tantalum(V) oxide (Ta2O5) in Pmmn
functional: PBEsol
calculated largest spacing between adjacent energy levels near the Fermi level: 2.272 eV
calculated gap between the highest occupied and lowest unoccupied levels: 2.272 eV
experiment: Ta2O5 (phase not stated): band gap 3.9 eV

Sn2AgScSe4 in P2/m
functional: SCAN+rVV10
calculated largest spacing between adjacent energy levels near the Fermi level: 0.321 eV
calculated gap between the highest occupied and lowest unoccupied levels: 0.321 eV

hexagonal barium titanium oxide, vanadium substitutional on Ti (site 1 of 2), 1 in every 6 substituted
functional: HSE06
remark: doubtful: the cell's symmetry or starting geometry may have kept it from a lower structure
calculated largest spacing between adjacent energy levels near the Fermi level: 2.201 eV
calculated gap between the highest occupied and lowest unoccupied levels: 2.201 eV
experiment: BaTiO3 (P4mm): band gap 3.3 eV (n-type)

ZnPbS2 in P3m1
functional: DD-RSH-CAM
calculated largest spacing between adjacent energy levels near the Fermi level: 1.000 eV
calculated gap between the highest occupied and lowest unoccupied levels: 1.000 eV